Computed values

When HCHO on Ru(0001) is calculated with r2SCAN+rVV10//rev-vdW-DF2 (remark: the same calculation in rev-vdW-DF2 missed its lab check on binding energies), the Gibbs adsorption energy within the harmonic approximation at 200 °C and 10 Pa is -0.31 eV, the Gibbs adsorption energy within the harmonic approximation at 300 °C and 10 Pa is -0.06 eV and the Gibbs adsorption energy within the harmonic approximation at 400 °C and 10 Pa is 0.20 eV.

When SiHF3 on Mo(110) is calculated with r2SCAN+rVV10//rev-vdW-DF2 (remark: the same calculation in rev-vdW-DF2 missed its lab check on binding energies; some starts fell apart, so it may be short-lived), the Gibbs adsorption energy within the harmonic approximation at 200 °C and 10 Pa is 0.76 eV, the Gibbs adsorption energy within the harmonic approximation at 300 °C and 10 Pa is 0.98 eV and the Gibbs adsorption energy within the harmonic approximation at 400 °C and 10 Pa is 1.19 eV.